First-principles data

Calculations on a Zn atom (bonded to 4 O at 1.93 to 2.10 Å) in amorphous InGaZnO4 of low density (5.24 g/cm³) (defect-free, quenched sample 7) with r²SCAN with semicore states (remark: such values missed their lab check; a learned potential made the glass) yield a ⁶⁷Zn NQCC (C_Q) of 21.4 MHz.
With HSE06 on r²SCAN geometries, we obtain for a Zn atom (bonded to 3 O; to 4 O without the defect; 2.82 Å from the defect) at an O vacancy holding one H (charge -1; as H on metal; the missing O was bonded to 4 Zn; nearest metals Zn at 1.3 Å, Zn at 1.7 Å, Zn at 1.7 Å, Zn at 2.8 Å and In at 3.3 Å) in amorphous In-Zn oxide (In:Zn = 1:3) (remark: such values missed their lab check; a learned potential made the glass; it may ionize in a larger cell; metals trap two of the electrons, and in HSE06 such forms are almost never as stable as charge +1; includes a lasting rearrangement of the glass) a ⁶⁷Zn NQCC (C_Q) of 53.6 MHz.